Simulation summary

When LiLa2ReO6 [P21/c] is calculated with hybrid DFT (HSE06), the computed least direct gap is 1.65 eV.